DFT results

formula & theory & remark & lg(k$_{fwd}$/s⁻¹) at 200 °C & lg(k$_{fwd}$/s⁻¹) at 300 °C & lg(k$_{fwd}$/s⁻¹) at 400 °C & 300 °C reverse rate constant per site at unit coverages, log10(k/s⁻¹) \\
\hline
COOH* dissociation into CO* and OH* on Ru(0001) & harmonic transition-state theory on optB88-vdW//rev-vdW-DF2 & the same calculation in rev-vdW-DF2 missed its lab check on barriers & 9.7 & 10.4 & 10.9 & 1.5 \\